MnFe3Zn2Al2 [Fmmm] by PBEsol -> ΔH_mix relative to Fe2ZnAl (P4/mmm) and Mn2ZnAl (P4/mmm) -6.176 meV per atom, Poisson's ratio from the Hill-averaged bulk and shear moduli 0.317, polycrystalline longitudinal sound velocity 5.844 km s⁻¹, aggregate shear-wave velocity V_S 3.026 km s⁻¹, Θ_D (elastic) 437.3 K